DFT results

first transition state in the aqueous cleavage of the Si-C bond of Si(OH)3-CH3 (a cluster model of a low-k organosilicate) by acid hydrolysis with H3O⁺, 4 further explicit waters, etchant at 1 mol/L, dissociative path; at this point: Si-C breaks and H transfer by ωB97M-V/SMD//B3LYP-D4 (remark: a structure keeps a stray imaginary mode) → WBI of the Si–C bond to the leaving group 0.44, central Si atomic charge (IAO) 1.92 e, charge of the departing C atom in the intrinsic atomic orbital basis -0.93 e